* cubic Sc2O3 [Ia-3], self-trapped hole: r2SCAN trapping energy 0.44 eV, level above valence band 1.54 eV, distortion energy 1.10 eV
* Ga2GeO5 [Cmcm], interstitial H, in the growth that favours it most: r2SCAN with HSE06 band edges formation energy with Fermi level at valence band top (charge +1) -2.32 eV, formation energy with Fermi level at valence band top (charge -1) 6.36 eV
* α-quartz GeO2 [P3121], Y on Ge's site next to a vacancy of O: r2SCAN (remark: the host may rearrange around Y_Ge–v_O(-1)) metastable transition level above valence band (0/-1) 2.73 eV
* calcite-type ScBO₃ [#167], chlorine replacing oxygen, at the defect's most favorable μ limit: r2SCAN with HSE06 band edges (remark: further charges may be stable) formation energy with Fermi level at valence band top (charge +1) -1.29 eV, formation energy with Fermi level at valence band top (charge 0) 4.13 eV
* CaGeB₂O₆ [#148], lanthanum replacing calcium, at the defect's most favorable μ limit: r2SCAN with HSE06 band edges formation energy with Fermi level at valence band top (charge +1) -2.88 eV, formation energy with Fermi level at valence band top (charge -1) 7.59 eV
* Li3Sr3Ni4N4 [Immm], (101) surface, ending in half a plane of Sr over Li: r2SCAN outer atoms move out from slab middle (Sr) -0.32 Å
* CaSeO₄·2H₂O [#15]: r2SCAN+rVV10 exfoliation energy 41.9 meV/Å², exfoliation energy 58 meV/atom, layer ionisation energy 7.04 eV, layer electron affinity 1.96 eV, layer thickness between outermost nuclei 6.98 Å
* GaInZnO₄ [#160], silver replacing indium: DD-RSH-CAM transition level above valence band (+1/0) 1.57 eV, transition level below conduction band (+1/0) 2.89 eV, transition level above valence band (0/-1) 2.58 eV, transition level below conduction band (0/-1) 1.89 eV, transition level above valence band (-1/-2) 3.53 eV, transition level below conduction band (-1/-2) 0.94 eV
* Ta3S5 [P1], (100) surface, ending in S over S, Ta and S: r2SCAN work function 4.99 eV
* V₃GeC [#63], (001) surface plane, terminated by V over C: r2SCAN work function 4.10 eV
* AgGaS2 [Pna21], (110) surface, ending in AgS over Ag: r2SCAN outer atoms move out from slab middle (S) 0.19 Å, outer atoms move out from slab middle (Ag) -0.50 Å
* SiH [#164]: HSE06 calculated layer band gap 2.91 eV
* SnCoSe₃ [#11]: r2SCAN+rVV10 layer spacing in the crystal 8.94 Å, shortest contact between layers 3.74 Å
* Nd₄Na₅Si₄O₁₆F [#82], missing fluorine atom, at the defect's most favorable μ limit: r2SCAN with HSE06 band edges (remark: further charges may be stable) formation energy with Fermi level in mid gap -1.04 eV
* AgCu2SbSe4 [I-42m], (102) surface, ending in 2 Se over AgCu2Sb: r2SCAN surface energy 0.30 J/m2
* PdSeO₃ [#11], fluorine replacing oxygen, 4f (0.3, 0.54, 0.29), μ_i fixed by equilibrium with the decomposition products: r2SCAN+rVV10 with HSE06 band edges formation energy with Fermi level at valence band top (charge +1) 0.03 eV, formation energy with Fermi level at valence band top (charge 0) 1.22 eV, formation energy with Fermi level at valence band top (charge -1) 2.56 eV
* rosiaite-type CaSb₂O₆, interstitial oxygen: HSE06 transition level above valence band (+2/+1) 0.67 eV, transition level below conduction band (+2/+1) 4.11 eV, transition level above valence band (+1/0) 1.67 eV, transition level below conduction band (+1/0) 3.11 eV, transition level above valence band (0/-2) 4.01 eV, transition level below conduction band (0/-2) 0.77 eV
* AuKSe [#63], missing potassium atom: r2SCAN+rVV10 with HSE06 band edges (remark: further charges may be stable) unpaired electrons (charge 0) 1, unpaired electrons (charge -1) 0.00
* C₁₈H₁₈Br₂N₂ [#14], missing nitrogen atom: DD-RSH-CAM transition level above valence band (+1/0) 1.77 eV, transition level below conduction band (+1/0) 3.98 eV, transition level above valence band (0/-1) 5.25 eV, transition level below conduction band (0/-1) 0.50 eV
* 3R-CaGe2 [R-3m], (10-11) surface, ending in Ge over Ca: r2SCAN surface energy 0.89 J/m2
* AuSrBa [#12]: r2SCAN+rVV10 calculated band gap with spin-orbit coupling 0.00 eV
* Cu₅Mg₁₃Y₅ [#63], (001) surface plane, terminated by half a plane of Mg over Mg and Mg: r2SCAN surface energy 0.94 J/m2
* Ca4Ni3(CN)2C [C2/m], (100) surface, ending in Ca over N: r2SCAN work function 3.04 eV
* Mg₂CaAs₂ [#164], cobalt replacing magnesium: r2SCAN with HSE06 band edges zero phonon line (hole capture at charge -1) 1.17 eV, relaxation energy (hole capture at charge -1) 0.24 eV, mean phonon energy (hole capture at charge -1) 27 meV, lower bound on the Huang Rhys factor (hole capture at charge -1) 9.0, classical barrier to nonradiative capture (hole capture at charge -1) 0.88 eV, emission peak if radiative (hole capture at charge -1) 0.93 eV
* L12 Fe₃Ge, dilute boron replacing germanium: r2SCAN heat of solution at saturation 1.82 eV, change of volume -9.1 Å³ per solute atom, solute moment -0.3 μB
* hexagonal Mn5Si3 [P63/mcm], (10-11) surface, ending in half a plane of Mn over MnSi, MnSi, MnSi, 2 Mn and MnSi: r2SCAN work function 4.09 eV
* RhHf [#221], dilute Mn impurity: r2SCAN (remark: it replaces Hf) heat of solution at saturation 0.10 eV, change of volume -4.6 Å³ per solute atom, solute moment 4.2 μB
* IrRuCa₂O₆ [#12], (Ir_Ru + Ru_Ir) defect complex, charge: 0: r2SCAN energy to exchange two nearby atoms -0.06 eV
* Al₂PdLa [#63], (100) surface plane, terminated by Al2PdLa over Al2PdLa: r2SCAN surface energy 1.42 J/m2
* Rb3NpO4(OH)2·H2O [P21/c], (001) surface, ending in Rb over O, from the bulk band edges: HSE06 electron affinity 2.17 eV
* Sb2Se3 [R-3c], (01-12) surface, ending in Se over Sb: r2SCAN+rVV10 tensile surface stress averaged over directions 0.2 N/m
* YRbTe₂ [#194], (101̄0) surface plane, terminated by Rb (out of RbTe₂) over 2 Te (out of RbTe₂) and 2 Y, from the bulk band edges: r2SCAN+rVV10 electron affinity 2.58 eV